{"formula": "amorphous In2O3", "case": "O atom (bonded to 4 In; 2.54 Å from the defect) at an O vacancy (charge 0; the missing O was bonded to 4 In; nearest metals In at 1.6 Å, In at 1.8 Å, In at 2.2 Å, In at 2.5 Å and In at 3.6 Å)", "xc": "LAK on r²SCAN geometries", "remark": "such values missed their lab check; a learned potential made the glass", "quadrupole coupling C_Q of ¹⁷O [MHz]": 2.29}
{"formula": "amorphous oxide with a metal composition of In:Ga:Zn = 5:1:3", "case": "O atom (neighbours Ga at 1.90 Å (which has 5 O), Zn at 2.16 Å (4 O), In at 2.16 Å (5 O), Zn at 2.17 Å (5 O); 2.49 Å from the defect) at an O vacancy (charge +2; the missing O was bonded to 3 In and 1 Ga; nearest metals In at 2.3 Å, In at 2.3 Å, Ga at 2.5 Å, In at 2.6 Å and In at 3.4 Å)", "xc": "LAK on r²SCAN geometries", "remark": "such values missed their lab check; a learned potential made the glass", "quadrupole coupling C_Q of ¹⁷O [MHz]": 3.57, "field-gradient asymmetry η": 0.72}